Computed values

Q: What does EAM (force field) give for CoFe(11-20) surface (R-3m) (film thickness 5.0 Å)?
A: The surface energy γ is 2.02 J m⁻².

Task: estimate the PET-OMAD-S (machine-learned potential) result for Pt2CdSn(11-20) surface (P-6m2) (film thickness 6.2 Å).
Answer: surface energy γ 1.13 J m⁻²

Task: estimate the MACE-MPA-0 (machine-learned potential) result for YSc4N5(100) surface (C2/m) (film thickness 14.1 Å).
Answer: surface energy γ 2.56 J m⁻²

Q: What does DFT-PBE give for the (001) surface of PdTe2 (Pa-3) (13.3 Å film)?
A: The surface energy γ is 0.23 J m⁻².

Q: What does r2SCAN+rVV10 give for zinc blende AlSb(110) surface (film thickness 4.4 Å) (remark: doubtful: it includes the strain energy of another functional's geometry)?
A: The surface energy γ is 0.63 J m⁻².

Q: What does DFT-PBE give for TiTaC2(11-20) surface (R-3m) (film thickness 7.7 Å) (remark: doubtful: it includes the strain energy of another functional's geometry)?
A: The surface energy γ is 3.56 J m⁻².

Task: estimate the optB86b-vdW result for ThCoSi3(100) surface (I4mm) (film thickness 12.4 Å) (remark: doubtful: it includes the strain energy of another functional's geometry).
Answer: surface energy γ 1.62 J m⁻²

Task: estimate the DFT-PBEsol result for Al5P3As2(100) surface (Imm2) (film thickness 3.9 Å).
Answer: surface energy γ 0.75 J m⁻²

Task: estimate the DFT-PBE result for zinc blende ZnS(110) surface (F-43m) (film thickness 3.8 Å) (remark: doubtful: it includes the strain energy of another functional's geometry).
Answer: surface energy γ 0.31 J m⁻²

Task: estimate the PET-OMat-S (machine-learned potential) result for the (110) surface of TiTaRu2 (P4/mmm) (8.7 Å film).
Answer: surface energy γ 2.23 J m⁻²

Q: What does DFT (LDA) give for the (110) surface of TaNbC2 (P4/mmm) (6.7 Å film) (remark: doubtful: it includes the strain energy of another functional's geometry)?
A: The surface energy γ is 2.03 J m⁻².

Q: What does PET-MAD-S 1.6 (machine-learned potential) give for the (11-20) surface of InGaAl2Sb4 (R3m) (6.6 Å film)?
A: The surface energy γ is 0.58 J m⁻².

Q: What does r2SCAN+SOC give for PbCdTe2(11-20) surface (R-3m) (film thickness 4.4 Å) (remark: doubtful: it includes the strain energy of another functional's geometry)?
A: The surface energy γ is 0.12 J m⁻².

Task: estimate the PET-MAD-S 1.6 (machine-learned potential) result for the (010) surface of CoAs (Pnma) (3.4 Å film).
Answer: surface energy γ 0.75 J m⁻²

Q: What does DFT-PBEsol give for IrCu(11-20) surface (R-3m) (film thickness 6.7 Å)?
A: The surface energy γ is 2.66 J m⁻².

Task: estimate the DFT (LDA) result for the (11-20) surface of MgCdTe2 (P3m1) (9.1 Å film) (remark: doubtful: it includes the strain energy of another functional's geometry).
Answer: surface energy γ 0.41 J m⁻²

Q: What does PET-OMAD-S (machine-learned potential) give for W3Mo2(010) surface (Fmmm) (film thickness 8.9 Å)?
A: The surface energy γ is 3.28 J m⁻².

Task: estimate the r2SCAN+rVV10 result for TiTaSi4(110) surface (F222) (film thickness 6.2 Å) (remark: doubtful: it includes the strain energy of another functional's geometry).
Answer: surface energy γ 2.81 J m⁻²

Q: What does DFT-PBEsol give for γ''-Ni3Nb(100) surface (film thickness 3.6 Å) (remark: doubtful: it includes the strain energy of another functional's geometry)?
A: The surface energy γ is 2.81 J m⁻².

Q: What does DFT-PBEsol give for beta-NiAl(110) surface (film thickness 10.2 Å) (remark: doubtful: it includes the strain energy of another functional's geometry)?
A: The surface energy γ is 1.83 J m⁻².

Task: estimate the DFT-PBEsol result for Ni2Si(110) surface (Fm-3m) (film thickness 16.9 Å) (remark: doubtful: it includes the strain energy of another functional's geometry).
Answer: surface energy γ 1.79 J m⁻²

Task: estimate the DFT-PBE result for the (001) surface of wolframite-type ScNbO4 (P2/c) (7.6 Å film) (remark: doubtful: it includes the strain energy of another functional's geometry).
Answer: surface energy γ 1.20 J m⁻²

Task: estimate the rSCAN result for the (110) face of griceite (LiF) (film thickness 7.2 Å).
Answer: surface energy γ 0.94 J m⁻²
Experiment gives LiF (Fm-3m) a surface energy of 0.34 J/m² (experimental).

Q: What does WC give for TiMo(010) surface (Cmmm) (film thickness 11.6 Å) (remark: doubtful: it includes the strain energy of another functional's geometry)?
A: The surface energy γ is 2.40 J m⁻².